1. AuTi, (100)-cut slab, thickness ~14 Å, Cu replacing the outermost Au atoms: DFT (r2SCAN) net magnetic moment μ 0.65 μB per atom
2. CoMn2Ni12 (C2/m): DFT (r2SCAN) net magnetic moment μ 1.16 μB per atom
3. MgTm(110) slab (Pm-3m), thickness t = 5.4 Å: rev-vdW-DF2+U net magnetic moment μ 0.53 μB per atom
4. BaMgO8Ru2 (I-4): AM05 net magnetic moment μ 0.14 μB per atom
5. Br6IrLi2 (P-31m): rVV10 net magnetic moment μ 0.08 μB per atom
6. AlFe3Nb2 (P63/mmc): optB88-vdW net magnetic moment μ 0.75 μB per atom
7. GdPd2Si2 (Fmmm): BLYP+U net magnetic moment μ 1.42 μB per atom
8. AuCo2Hf2(100) slab (P4/mbm), thickness t = 3.5 Å: DFT (r2SCAN) net magnetic moment μ 0.29 μB per atom
9. Co2Ni3Pd(100) slab (C2/m), thickness t = 8.2 Å: hybrid DFT (HSE06) net magnetic moment μ 1.20 μB per atom
10. L12 MnNi3 (Pm-3m): OFR2 net magnetic moment μ 1.27 μB per atom [measured: saturation moment per atom = 1.1 μB (Cu3Au type, 0 K, ordered state)]
11. delafossite CuO2Sm(11-20) slab, thickness t = 3.6 Å: N12 net magnetic moment μ 1.25 μB per atom
12. CrN2W(11-20) slab (R3m), thickness t = 7.1 Å: vdW-DF-cx (remark: not the ground state) net magnetic moment μ 0.73 μB per atom
13. Co4PdNi (P-6m2), (11-20) surface, 7.6 Å film: WC net magnetic moment μ 1.34 μB per atom
14. La2NiTiO6 (P21/c), (010) surface, 5.5 Å film: DFT-PBEsol net magnetic moment μ 0.20 μB per atom
15. TaNbCrFe (P4mm), (110) surface, 4.3 Å film: DFT (r2SCAN) net magnetic moment μ 0.72 μB per atom
16. Mn3Sn (Fm-3m): DFT-PBEsol (remark: not the ground state) net magnetic moment μ 1.75 μB per atom
17. Ni3O6Tl(010) slab (C2/m), thickness t = 8.4 Å: DFT (r2SCAN) net magnetic moment μ 0.10 μB per atom
18. Co2Mn4Pt3 (C2/m): TM net magnetic moment μ 1.80 μB per atom
19. O2SnV (R-3m): hybrid DFT (HSE06) net magnetic moment μ 0.50 μB per atom
20. Hf2TiCrN4 (I-4m2), (100) surface, 8.8 Å film: DFT (r2SCAN) net magnetic moment μ 0.41 μB per atom
21. BiBrMnSe2, (001)-cut slab, thickness ~13 Å, Sb replacing the outermost Bi atoms: DFT-PBEsol net magnetic moment μ 0.99 μB per atom
22. Fe2Pt2Ni5 (C2/m), (001) surface, 18.7 Å film: DFT (r2SCAN) net magnetic moment μ 1.18 μB per atom
23. NbTe8V2W (Pmm2): rVV10 net magnetic moment μ 0.15 μB per atom
24. MnFe4PtNi4 (P4mm), (110) surface, 7.2 Å film: BEEF-vdW net magnetic moment μ 1.79 μB per atom
25. Ge2HoNi (Cmcm): hybrid DFT (HSE06) net magnetic moment μ 1.02 μB per atom
26. Ir2MnTe6, (010) film, about 8 Å thick (on the ordered crystal's own axes), with Nb for the outermost Ir: DFT-PBEsol net magnetic moment μ 0.44 μB per atom
27. Pd2Pt2Sn, (100)-cut slab, ~9 Å slab cut parallel to {100} of the tetragonal parent structure, with Co occupying the outermost Pd sites: DFT-PBEsol net magnetic moment μ 0.30 μB per atom
28. HfVS2Se2 (Pm), sheet, 1 layer: DFT (LDA) net magnetic moment μ 0.18 μB per atom
29. Cu2NiPd (R-3m): DFT (LDA) net magnetic moment μ 0.00 μB per atom
30. TlMnCl3 (thallium manganese chloride) (Pnma), (001) surface, thickness t = 21.7 Å: DFT (r2SCAN) net magnetic moment μ 1.00 μB per atom
31. Co6GaInSc4 (P-3m1): rev-vdW-DF2 (remark: doubtful) net magnetic moment μ 0.09 μB per atom
32. O8SrV3 (C2/m): DFT-PBEsol net magnetic moment μ 0.08 μB per atom